Crystal & Space group & System & Theory & DOS near E$_F$ (about ±0.4 eV) [states/eV per atom] \\
\hline
BaAuAl$_6$ & #123 & neutral Al vacancy (5-fold site), 32-atom host supercell & r2SCAN+SOC & 0.267 \\
SrCaAg & #2 & - & r²SCAN & 0.772 \\